InAl7N8 (space group Cm), Bi on Al's site, an ordered alloy, on the 2a site with 4 N neighbours at a mean 1.91 Å
functional: r²SCAN
Q$_{Bader}$(Bi), q = +2: 1.91 e
Q$_{Bader}$(Bi), q = +1: 1.63 e
Q$_{Bader}$(Bi), q = 0: 1.44 e
Q$_{Bader}$(Bi), q = -1: 0.95 e

CuAu-I ordered InGaAs2 (space group P-4m2), Ti on Ga's site, In and Ga in alternate (001) planes (the real alloy is mostly random), charge +1, atom: In with 4 As at 2.62 to 2.67 Å, 4.2 Å from the defect
functional: r2SCAN ΔSCF
remark: such values missed their lab check, which had only other elements; one k-point can split like atoms by about 0.3 eV
In 3d core-level shift (CLS) referenced to the ideal bulk crystal: 0.24 eV
initial-state In 3d binding-energy shift with respect to the pristine crystal: 0.25 eV
final-state contribution to the In 3d core-level shift relative to the perfect crystal: -0.01 eV

gas-phase reaction HfCpCl3 + Si(OH)(NH2)3 → Hf(OSi(NH2)3)Cl3 + CpH, second reactant: a molecular model of a silanol on nitride; surface modeled: silicon nitride
functional: ωB97M-V//ωB97X-D3(BJ)
remark: not checked against measurements; another of the model's groups binds in the highest saddle, which may lie too low
enthalpy of the singlet transition state relative to the separated reactants at 298 K: 15.3 kJ mol⁻¹

Rh single atom + 2 V_Se2 (adjacent columns) in free-standing 1H-MoSe$_{2}$ monolayer
functional: rev-vdW-DF2 on r2SCAN+rVV10 geometries
remark: not checked against measurements; leaving the opening costs more
penetration barrier through the sheet from the landing site: 0.26 eV

hydroxylated anatase TiO2(001), with 4.7 terminal OH per nm², C atom (in C4H12N, which has no bond to the surface; bonded to 2 H and 2 C; one of 2 alike) of reacted BuNH2 (turned into C4H12N (with H from the slab, with no bond to the surface)), coverage 0.78 per nm²
functional: PBEsol ΔSCF on r2SCAN+rVV10 geometries
remark: not checked against measurements; the real surface's full reconstruction is left out; other products may be lower
core-level C 1s binding-energy shift (relative to C bonded to 2 H and 2 C in gaseous BuNH2, 1.52 and 1.52 Å from its heavy neighbours): -0.05 eV

hexagonal La$_{2}$O$_{3}$ (space group No. 164), As on the La site, μ$_{i}$ = μ$_{i}$(pure element) for every species
functional: rev-vdW-DF2 with HSE06 band edges
remark: not checked against measurements
defect formation enthalpy with the Fermi energy at midgap: 6.03 eV
ground-state defect charge for E$_{F}$ − E$_{V}$ = E$_{g}$/2: 0.00 e

dissociation of adsorbed SiH$_{2}$Cl into adsorbed SiH$_{2}$ and Cl on Cu(111)
functional: harmonic transition-state theory on r2SCAN+rVV10//rev-vdW-DF2
remark: the same calculation in rev-vdW-DF2 missed its lab check on barriers
log10 of the forward rate coefficient in s⁻¹ at 200 °C: 10.2
log10 of the forward rate coefficient in s⁻¹ at 300 °C: 10.6
log10 of the forward rate coefficient in s⁻¹ at 400 °C: 10.9
log10 k$_{b}$ (s⁻¹ per site, unit coverages) at 300 °C: 9.2

4H-SiC with SiO$_{2}$ films on its polar faces (model 3), mean line of the regular Si atoms inside the 4H-SiC in a stack
functional: PBEsol ΔSCF on HSE06 geometries
remark: one small model of the interface
Si 2p BE (vs. 4H-SiC VBM, calibrated to one measured line): 99.80 eV

B interstitial at the Σ3 [1-10](111) symmetrical tilt boundary of bcc Mo, 0 K tensile test normal to the grain boundary with no lateral cell relaxation, one B atom for every 0.17 nm² of boundary, 30-site bicrystal model measuring 4.5 Å in its narrowest direction with a boundary every 14 Å, original gauge length for strain taken as the clean bicrystal's length
functional: r²SCAN
distance between the Mo-Mo neighbours that the load stretches most (at 0% strain): 2.94 Å
largest void radius at 0% strain (measured to the nearest nucleus): 1.8 Å

amorphous Si$_{3}$N$_{4}$ with 4.3 NH$_{2}$ and 4.3 NH per 100 Å² of surface, reaction C2H3O2* + H* → CH4 + CO2* at a full inhibitor layer of acetic acid (bound by AcOH + NH2* → C2H3O2* + NH3; 4.3 per nm²), 1.16 nm² supercell
functional: r2SCAN+rVV10
remark: one patch of a glass that a learned potential made; the slab has a lower form
Bader charge of the reacting N atom at the transition state: -2.16 e
Bader charge of the reacting H atom at the transition state: 0.24 e

gaseous IrCl3(NH2)⁺, singlet, cation of: amidotrichloroiridium
functional: ωB97X-D3(BJ)
largest Cl–Ir–N bond angle: 117 degrees

Ru(0001) (clean surface), reaction [C6H6N]* + Hf(MeCp)2Me(OMe) → Me* + [C6H6N]Hf(MeCp)2(OMe)* (Hf(MeCp)2Me(OMe) = methoxo(methyl)bis(methylcyclopentadienyl)hafnium) at a full inhibitor layer of aniline (bound by aniline → C6H6N* + ½ H2; 1.9 per nm²), 1.57 nm² supercell
functional: r2SCAN+rVV10
reacting Hf-N distance at the transition state: 2.88 Å
reacting Hf-C distance at the transition state: 2.61 Å
reacting C-Ru distance at the transition state: 2.21 Å

elementary step CN* -> C* + N* on the Ir(111) surface
functional: RPBE//rev-vdW-DF2
remark: not checked against measurements
surface reaction energy ΔE, each adsorbate in its own cell: -0.28 eV

substitutional Ga at the W site 1.2 Å below the Si-terminated (112) surface of tetragonal WSi$_{2}$, Ga shifts off the site during geometry optimization
functional: rev-vdW-DF2
remark: this method missed its lab check on pure metals
substitution energy of Ga for W (Ga referenced to gas-phase GaH$_{3}$ minus 3/2 H$_{2}$, W to solid W): 0.60 eV
segregation energy relative to the equivalent site 5.1 Å below the surface (negative if this site is favored): -1.06 eV

SiHBr$_{3}$* dissociation to SiHBr$_{2}$* + Br* over Si-terminated TiSi(210) (lattice constants b < c < a)
functional: RPBE//rev-vdW-DF2
remark: it probably has a faster way to split
activation barrier relative to the adsorbed reactant: 0.13 eV
transition-state energy referenced to the vapor-phase reactant: -0.33 eV

the gas-phase reaction AlMe2(OEt) → AlHMe2 + MeCHO
functional: transition-state theory on PBE0-D3(BJ)
remark: not checked against measurements; the saddle lies below the separated products
log10(k∞/s⁻¹) at 200 °C: -4.4
log10(k∞/s⁻¹) at 300 °C: -1.3
log10(k∞/s⁻¹) at 400 °C: 0.9

SiCl$_{2}$F$_{2}$(ads) → SiClF$_{2}$(ads) + Cl(ads) on C54-TiSi$_{2}$(131) (Si/Ti termination, a < b < c)
functional: RPBE//rev-vdW-DF2
remark: not checked against measurements
surface reaction energy ΔE, each adsorbate in its own cell: -1.92 eV

B-doped wurtzite GaN with B on 16.7% of cation sites, stress-free, Ga$_{40}$B$_{8}$N$_{48}$ SQS supercell, one configuration
functional: r2SCAN+rVV10
volume per cation: 20.57 Å3
c/a axial ratio: 1.641
mean u parameter: 0.3784

wurtzite ZnO (space group No. 186), Al on the Zn site, +1 charge state, 1 × 10²⁰ defects per cm³, excluding phonon scattering by free carriers
functional: PBEsol (partly with r2SCAN force constants) + T-matrix and Boltzmann transport
remark: the same calculation in r2SCAN missed its lab check on dopants that give free carriers
average defect scattering rate of 1.5 THz phonons from mass contrast alone: 0.30 ns⁻¹
average defect scattering rate of 2 THz phonons from mass contrast alone: 0.94 ns⁻¹
average defect scattering rate of 3 THz phonons from mass contrast alone: 9.2 ns⁻¹
average defect scattering rate of 4 THz phonons from mass contrast alone: 25 ns⁻¹

elementary step NiO(CH$_{2}$CHCH$_{2}$)* + * → NiO* + CH$_{2}$CHCH$_{2}$* on Ni(111)
functional: RPBE//rev-vdW-DF2
activation barrier relative to the adsorbed reactant: 0.79 eV

the aqueous cleavage of the Si-N bond of Si(NH2)2F-NHSiH3 (a cluster model of silicon nitride) by HO2⁻ (keeping its O-O bond), 3 further explicit waters, etchant at 1 mol/L, associative path
functional: ωB97M-V/C-PCM//B3LYP-D4
remark: this method missed its lab check; the change with temperature is unreliable; probably overstates the barrier, as another protonated group would leave first; ωB97M-V's Si-N barriers are far below those from measured etch rates
log10 k (Eyring, per bond, k in s⁻¹, 80 °C, 1 M etchant): 5.3

gas-phase reaction AlH2(CH3) → AlH2 + CH3
functional: ωB97M(2)//PBE0-D3(BJ)
remark: not checked against measurements
ΔH$_{r}$(T = 298 K): 350.1 kJ mol⁻¹

amorphous In-Zn oxide (In:Zn = 1:5), O atom (bonded to 4 Zn; 3.48 Å from the defect) at an O vacancy holding one H (charge +1; as H on metal; the missing O was bonded to 4 Zn; nearest metals Zn at 1.9 Å, Zn at 2.0 Å, Zn at 2.0 Å, Zn at 2.8 Å and Zn at 3.1 Å)
functional: r²SCAN
remark: not checked against measurements; a learned potential made the glass; without the cell's charged background, about 0.2 eV higher per unit of positive charge; with the core hole its sign may differ
initial-state chemical shift of the O 1s binding energy from its mean in the defect-free film: -0.14 eV
initial-state contribution to the O 1s binding energy shift, referenced to the same atom with no defect present: -0.10 eV

amorphous mixed oxide of indium, gallium and zinc in the atomic proportions 2:1:3, O atom (bonded to 1 In and 3 Zn; 2.96 Å from the defect) at interstitial H (charge +1; as a hydroxyl; nearest metals Zn at 2.3 Å, Zn at 2.3 Å, Zn at 2.7 Å, Zn at 2.7 Å and Ga at 2.8 Å)
functional: r²SCAN
remark: not checked against measurements; a learned potential made the glass; without the cell's charged background, about 0.2 eV higher per unit of positive charge; with the core hole its sign may differ
initial-state chemical shift of the O 1s binding energy from its mean in the defect-free film: -0.60 eV
initial-state contribution to the O 1s binding energy shift, referenced to the same atom with no defect present: 0.13 eV

MgO (space group Fm-3m), Sc on Mg's site, in its lowest form at each charge
functional: r²SCAN
remark: not checked against measurements
defect relaxation volume for q = 0: 6.4 Å3

MgO in the rock-salt structure with Be occupying 4 of the 16 Mg sites in the cell, one quasi-random cell, (001) film at +1% biaxial strain, space group P1, pseudocubic axes a ≤ b, single domain at 0 K and fixed strain
functional: LDA
remark: not checked against measurements; r2SCAN+rVV10 misses the rise in permittivity seen in real (Be,Mg)O films
out-of-plane dielectric constant between fields of ±1 MV/cm: 9.37
induced OOP polarization at a bias field of 1 MV/cm: 0.74 μC/cm2
energy stored per unit volume at a through-thickness field of 1 MV/cm: 0.37 J/cm³

interstitial hydrogen near the interface between amorphous Al$_{2}$O$_{3}$ and the underlying amorphous InGaZn$_{4}$O$_{7}$, depth of 3.9 Å in amorphous Al$_{2}$O$_{3}$ from interface 1, 1 O neighbor(s) in charge state +1, 2 Al neighbor(s) in charge state -1
functional: TASK
remark: one site in one model; one charge is only metastable; the same calculation in HSE06 missed its lab check
E(+1/0) − E$_{V}$, with E$_{V}$ of amorphous InGaZn$_{4}$O$_{7}$: 4.68 eV
E(+1/-1) − E$_{V}$, with E$_{V}$ of amorphous InGaZn$_{4}$O$_{7}$: 2.70 eV

cubic Y$_{2}$O$_{3}$ (space group No. 206), F on the O site, μ$_{i}$ = μ$_{i}$(pure element) for every species
functional: r2SCAN with HSE06 band edges
remark: not checked against measurements
defect formation enthalpy with the Fermi energy at midgap: -1.13 eV
ground-state defect charge for E$_{F}$ − E$_{V}$ = E$_{g}$/2: 1 e

4H-SiC (space group P63mc), As on Si's site next to interstitial N, 4H polytype, charge +1, spin 1/2, on the quasi-cubic site of Si, about C1 symmetry, nucleus: C with 4 Si at 1.86 to 1.89 Å, 2.81 Å from the atom with the most spin
functional: PBEsol on HSE06 geometries
A$_{iso}$(¹³C): 16.3 MHz
dipolar ¹³C hyperfine coupling constant T (A∥ = a$_{iso}$ + 2T): 3.48 MHz
Voronoi spin population of the atom: 0.032 electrons

TiF$_{4}$ adsorbate on Al-terminated γ-TiAl (110)
functional: rev-vdW-DF2
remark: this method missed its lab check on binding energies
harmonic free energy of adsorption at 10 Pa and 200 °C: -1.14 eV
harmonic free energy of adsorption at 10 Pa and 300 °C: -0.87 eV
harmonic free energy of adsorption at 10 Pa and 400 °C: -0.59 eV

pair of neutral N and Ca atoms in vacuum, putative electronic ground state
functional: scalar-relativistic r2SCAN
energy spacing of the two most stable electronic configurations identified at an interatomic distance of 0.7 Å: 0.78 eV
energy spacing of the two most stable electronic configurations identified at an interatomic distance of 1.8 Å: 0.35 eV

Sc/V co-substituted Pca2₁ ZrO$_{2}$ (Sc on 6.25% of cation sites, V on 6.25% of cation sites), stress-free, one Zr$_{28}$Sc$_{2}$V$_{2}$O$_{64}$ SQS, monodomain, 1 = long axis, 3 = polarization direction with fluorite as the nonpolar reference
functional: HSE06
remark: not checked against measurements; the polar phase is strongly distorted
stiffness coefficient C11: 253 GPa
stiffness coefficient C22: 369 GPa
stiffness coefficient C33: 379 GPa
stiffness coefficient C23: 129 GPa
stiffness coefficient C13: 76 GPa
stiffness coefficient C12: 103 GPa